| crystal | space group | case | functional | calculated E_gap [eV] | expt. |
|---|---|---|---|---|---|
| chalcopyrite ZnSiP2 | I-42d | +1.6% equibiaxial strain in (001) | r²SCAN50 | 3.91 | unstrained ZnSiP2 (chalcopyrite, I-42d): band gap = 2.07 eV (298 K, pseudodirect, possibly indirect) |